Calculated properties

PBE+D3(BJ) run on LaAsO4 (I4_1/amd), P = 8 GPa finished: V/N = 14.4 Å³/atom
PBEsol run on Cu3Co3FeNb (P-4m2), under uniaxial strain of -2.4% in the [001] direction finished: V/N = 11.5 Å³/atom